DFT results

Calculations on diffusion of interstitial bromine in titanium aluminum nitride TiAlN2 (I41/amd) (at rest Br takes a site of N and pushes that atom out, in the slowest direction, along [001]) with r2SCAN+rVV10 + harmonic transition-state theory on rescaled r2SCAN geometries and vibrations (remark: not checked against measurements; the small cell strains the interstitial, raising its energy; the small cell strains the saddle, raising its energy; one saddle of the network is mostly a move of host atoms, with an assumed prefactor; a lower path may have been missed; most of the impurity would be trapped at vacancies, so a measured diffusivity would be lower) yield a log₁₀ D (D in m²/s) at 100 °C of -70.0, a log₁₀ D (D in m²/s) at 400 °C of -41.7, a log₁₀ D (D in m²/s) at 800 °C of -28.6, a diffusion activation energy Q (from the slope of the Arrhenius plot at 400 °C) of 4.69 eV and a log₁₀[D₀/(m² s⁻¹)] at 400 °C of -6.6.